DFT results

Formula & Symmetry & Theory & Result \\
\hline
TaWS$_{4}$ & Amm2 & r2SCAN+rVV10 & plasma energy 2.16 eV; rms electron group velocity at E$_{F}$ 3.20 ×10⁵ m/s; product of resistivity and mean free path 34.1 ×10⁻¹⁶ Ω m²; minimum plasma frequency 0.47 eV; largest principal value of ω$_{p}$ 2.98 eV; ρ$_{0λ}$ along the best axis 17.6 ×10⁻¹⁶ Ω m² \\
MgHfZrIn & P4/nmm & r²SCAN & plasma energy 2.82 eV; rms electron group velocity at E$_{F}$ 3.16 ×10⁵ m/s; product of resistivity and mean free path 20.6 ×10⁻¹⁶ Ω m²; minimum plasma frequency 2.63 eV; largest principal value of ω$_{p}$ 2.91 eV; ρ$_{0λ}$ along the best axis 20.1 ×10⁻¹⁶ Ω m² \\
V5Mo4Zn & P4/mmm & r²SCAN & plasma energy 4.58 eV; rms electron group velocity at E$_{F}$ 4.09 ×10⁵ m/s; product of resistivity and mean free path 10.8 ×10⁻¹⁶ Ω m²; minimum plasma frequency 2.76 eV; largest principal value of ω$_{p}$ 5.26 eV; ρ$_{0λ}$ along the best axis 8.34 ×10⁻¹⁶ Ω m² \\
V4Rh5 & I4/mmm & r²SCAN & plasma energy 2.61 eV; rms electron group velocity at E$_{F}$ 2.06 ×10⁵ m/s; product of resistivity and mean free path 17.4 ×10⁻¹⁶ Ω m²; minimum plasma frequency 2.31 eV; largest principal value of ω$_{p}$ 3.13 eV; ρ$_{0λ}$ along the best axis 13.5 ×10⁻¹⁶ Ω m² \\
LiIn & Fd-3m & r²SCAN & plasma energy 2.83 eV; rms electron group velocity at E$_{F}$ 6.04 ×10⁵ m/s; product of resistivity and mean free path 47.8 ×10⁻¹⁶ Ω m² \\
IrIn3 & P42/mnm & r²SCAN & plasma energy 2.12 eV; rms electron group velocity at E$_{F}$ 4.46 ×10⁵ m/s; product of resistivity and mean free path 51.2 ×10⁻¹⁶ Ω m²; minimum plasma frequency 2.03 eV; largest principal value of ω$_{p}$ 2.27 eV; ρ$_{0λ}$ along the best axis 43.1 ×10⁻¹⁶ Ω m² \\
Tl$_{3}$Np$_{2}$VSe$_{6}$ & C2/m & r2SCAN+rVV10 & plasma energy 0.38 eV; rms electron group velocity at E$_{F}$ 1.17 ×10⁵ m/s; product of resistivity and mean free path 435 ×10⁻¹⁶ Ω m²; minimum plasma frequency 0.20 eV; largest principal value of ω$_{p}$ 0.55 eV; ρ$_{0λ}$ along the best axis 241 ×10⁻¹⁶ Ω m² \\
Y$_{2}$MgZn$_{4}$Ga$_{3}$ & P-4m2 & r²SCAN & plasma energy 4.70 eV; rms electron group velocity at E$_{F}$ 7.13 ×10⁵ m/s; product of resistivity and mean free path 17.5 ×10⁻¹⁶ Ω m²; minimum plasma frequency 4.07 eV; largest principal value of ω$_{p}$ 4.98 eV; ρ$_{0λ}$ along the best axis 15.9 ×10⁻¹⁶ Ω m² \\